First-principles data

Formula	Space group	Case	Functional	Remark	Average Fermi velocity [×10⁵ m/s]
Zr3Rh5	Cmcm, #63	r2SCAN structure, axes b < c < a	r2SCAN	-	3.93
Mg3Co2Ga7	C2/c	r2SCAN structure, axes a < c < b	r2SCAN	-	4.40
Pt2B	P63/mmc, #194	r2SCAN structure	HSE06	the lattice has imaginary phonons at 295 K in one or more functionals	7.37
LiPtGa2	Fm-3m, #225	r2SCAN structure	r2SCAN + SOC	-	11.0
Mg4Ir7As6	Im-3m, #229	r2SCAN structure	LAK	-	3.90
NiGe2	Cmce, #64	r2SCAN structure, axes c < b < a	LAK	-	7.04
Cu2Mo3Se4	P-1	r2SCAN structure, axes a < b < c	r2SCAN	-	1.63
LaRu4P12	Im-3, #204	r2SCAN structure	PBEsol	-	2.41
CaTl3	Pm-3m, #221	r2SCAN structure	HSE06	-	12.3
Y2Ni2Sn	Immm, #71	r2SCAN structure, axes a < b < c	r2SCAN + SOC	-	4.16
Hf2Pd	I4/mmm, #139	r2SCAN structure	r2SCAN + SOC	-	5.47
LuNiGe3	Cmmm, #65	r2SCAN structure, axes c < a < b	HSE06	-	9.24